Ca6Cu2Zn (Immm) | DFT-r2SCAN | magnetisation μ0M: 0.023 T | spin polarization at EF: 1 %
Cs2LiCeI6 (Fm-3m) | r2SCAN+U | magnetisation μ0M: 0.026 T
La2Y3Se4 (Immm) | r2SCAN+rVV10 | magnetisation μ0M: 0.054 T | spin polarization at EF: 3 %
C22H42N4NiO6 (P-1) | r2SCAN+rVV10 | magnetisation μ0M: 0.041 T
C11H8N3NiS4 (P-1) | r2SCAN+rVV10 | magnetisation μ0M: 0.033 T
Rb2CoV2O7 (P-42_1m) | r2SCAN+U | magnetisation μ0M: 0.16 T
Fe5Co3 (P4/mmm) | DFT-r2SCAN | magnetisation μ0M: 2.45 T | spin polarization at EF: -6 %
ScRu6Ga5 (Immm) | DFT-r2SCAN | magnetisation μ0M: 0.12 T | spin polarization at EF: -34 %
Ca2YSc (P4mm) | DFT-r2SCAN | magnetisation μ0M: 0.068 T | spin polarization at EF: -37 %
TiMnRhIr (F-43m) | DFT-r2SCAN | magnetisation μ0M: 1.00 T | spin polarization at EF: 37 %
Rb3LaU2S6 (C2/m) | r2SCAN+rVV10 | magnetisation μ0M: 0.20 T
Rb4N2Cl3 (C2/c) | r2SCAN+rVV10 | magnetisation μ0M: 0.042 T
Ac2NpPuN6 (P2_1/c) | DFT-r2SCAN | magnetisation μ0M: 0.075 T
Na4NiPoO6 (P-1) | r2SCAN+U | magnetisation μ0M: 0.16 T
Ti3Co2Ir (P-3m1) | DFT-r2SCAN | magnetisation μ0M: 0.37 T | spin polarization at EF: 69 %
CaLa2Pd (Pnma) | DFT-r2SCAN | magnetisation μ0M: 0.044 T | spin polarization at EF: -3 %
NbCo2Rh (P4/mmm) | DFT-r2SCAN | magnetisation μ0M: 0.40 T | spin polarization at EF: -87 %
FeVF6 (R-3) | r2SCAN+U | magnetisation μ0M: 0.35 T
Ti4Fe2Ga5 (P2/m) | DFT-r2SCAN | magnetisation μ0M: 0.077 T | spin polarization at EF: 19 %
TaCo3 (R-3m) | DFT-r2SCAN | magnetisation μ0M: 0.46 T | spin polarization at EF: -91 %
Tl2PbNpCl8 (P2/m) | r2SCAN+U | magnetisation μ0M: 0.083 T
LaYAgSn (F-43m) | DFT-r2SCAN | magnetisation μ0M: 0.10 T | spin polarization at EF: 16 %
Sc5Si2Se2 (Cmce) | DFT-r2SCAN | magnetisation μ0M: 0.15 T | spin polarization at EF: -14 %
MnAuZn2 (I4/mmm) | DFT-r2SCAN | magnetisation μ0M: 0.79 T | spin polarization at EF: -14 %